{"formula": "cubic Cs3BiS3", "sg": "P2_13, #198", "case": "(100) surface", "xc": "r2SCAN", "surface energy [J/m2]": 0.18}
{"formula": "Cu17AlP9", "sg": "I-4m2", "case": "(100) surface", "xc": "r2SCAN", "surface energy [J/m2]": 0.78}
{"formula": "CsRb3Cd4Cl12", "sg": "Pm", "case": "(001) surface", "xc": "r²SCAN+rVV10", "surface energy [J/m2]": 0.35}
{"formula": "hexagonal RbScTe2", "sg": "P6_3/mmc, #194", "case": "(11-20) surface", "xc": "r²SCAN+rVV10", "surface energy [J/m2]": 0.50}
{"formula": "CuZn2GaTe4", "sg": "I-4", "case": "(110) surface", "xc": "r2SCAN", "remark": "may be polar", "surface energy [J/m2]": 0.40}
{"formula": "orthorhombic W4BeB4", "sg": "Cmcm, #63", "case": "(151) surface", "xc": "r2SCAN", "surface energy [J/m2]": 2.33}
{"formula": "hexagonal Ni9Cu3Ge4Si2", "sg": "P-62m, #189", "case": "(10-13) surface, no spin", "xc": "r2SCAN", "surface energy [J/m2]": 1.45}
{"formula": "triclinic Ta35WN18", "sg": "P1, #1", "case": "(01-1) surface", "xc": "r2SCAN", "surface energy [J/m2]": 2.81}
{"formula": "tetragonal ordered Sr0.5Ca0.5HfO3", "sg": "P4_2/nmc, #137", "case": "(101) surface", "xc": "r²SCAN+rVV10", "surface energy [J/m2]": 1.66}
{"formula": "tetragonal V6TcRh", "sg": "I4/mmm, #139", "case": "(105) surface", "xc": "r2SCAN", "surface energy [J/m2]": 3.28}
{"formula": "monoclinic Ba3Pt2Bi7", "sg": "P2/m, #10", "case": "(20-1) surface", "xc": "r²SCAN+rVV10", "surface energy [J/m2]": 0.53}
{"formula": "η-Nb3Ni2Si", "case": "(111) surface, no spin", "xc": "PBEsol", "surface energy [J/m2]": 2.73}
{"formula": "monoclinic ZnGa4SnSi3O15", "sg": "P2_1/m, #11", "case": "(001) surface", "xc": "r2SCAN", "remark": "may be polar", "surface energy [J/m2]": 2.45}
{"formula": "Cs2MgSn", "sg": "Cmcm", "case": "(310) surface", "xc": "r2SCAN", "remark": "perhaps lowered by a distortion", "surface energy [J/m2]": 0.15}
{"formula": "rhombohedral TiFeCoSi", "sg": "R-3m, #166", "case": "(01-18) surface", "xc": "r2SCAN", "surface energy [J/m2]": 2.32}
{"formula": "CaBe2Ge2-type TbIr2Si2", "case": "(103) surface", "xc": "r2SCAN", "surface energy [J/m2]": 1.83}
{"formula": "trigonal Cs3BiO", "sg": "P3_1, #144", "case": "(10-10) surface", "xc": "r²SCAN+rVV10", "remark": "may be polar", "surface energy [J/m2]": 0.32}
{"formula": "CsBa2AgHg2Te2Se2F2", "sg": "Cm", "case": "(010) surface", "xc": "r2SCAN", "remark": "may be polar", "surface energy [J/m2]": 0.66}
{"formula": "tetragonal RaSnAs2", "sg": "I4/mcm, #140", "case": "(100) surface", "xc": "r²SCAN+rVV10", "surface energy [J/m2]": 0.64}
{"formula": "monoclinic Na23Sb7S32", "sg": "C2, #5", "case": "(100) surface", "xc": "r2SCAN", "surface energy [J/m2]": 0.26}
{"formula": "orthorhombic Mn4ScN5", "sg": "Immm, #71", "case": "(105) surface", "xc": "r2SCAN", "surface energy [J/m2]": 1.07}
{"formula": "orthorhombic Ba3SnS5", "sg": "Pnma, #62", "case": "(021) surface", "xc": "r2SCAN", "surface energy [J/m2]": 0.40}
{"formula": "orthorhombic NiPd4Al", "sg": "Cmmm, #65", "case": "(100) surface", "xc": "r2SCAN", "surface energy [J/m2]": 1.73}
{"formula": "orthorhombic YPd4Cu6Au2", "sg": "Immm, #71", "case": "(013) surface", "xc": "r2SCAN", "surface energy [J/m2]": 1.48}
{"formula": "tetragonal Ag3Sn5P6", "sg": "I-42m, #121", "case": "(101) surface", "xc": "r2SCAN", "remark": "may be polar", "surface energy [J/m2]": 0.72}
{"formula": "Hf2TiGe2", "sg": "P4/mbm", "case": "(111) surface", "xc": "r2SCAN", "surface energy [J/m2]": 1.97}
{"formula": "Mg2TeSe", "sg": "I-42d", "case": "(112) surface", "xc": "r²SCAN+rVV10", "surface energy [J/m2]": 0.63}
{"formula": "rhombohedral (SF6)(F2)", "sg": "R-3, #148", "case": "(14-50) surface", "xc": "r²SCAN+rVV10", "surface energy [J/m2]": 0.09}
{"formula": "orthorhombic ordered In0.5Ga0.5I2", "sg": "Pnna, #52", "case": "(120) surface", "xc": "r²SCAN+rVV10", "remark": "perhaps lowered by a distortion", "surface energy [J/m2]": 0.18}
{"formula": "orthorhombic Hf2TiO6", "sg": "Pbca, #61", "case": "(010) surface", "xc": "r2SCAN", "surface energy [J/m2]": 1.57}
{"formula": "triclinic Ga27As25N2", "sg": "P1, #1", "case": "(101) surface", "xc": "r2SCAN", "remark": "may be polar", "surface energy [J/m2]": 0.85}
{"formula": "orthorhombic KBaPdTaO6", "sg": "Pnnm, #58", "case": "(101) surface", "xc": "r²SCAN+rVV10", "surface energy [J/m2]": 1.54}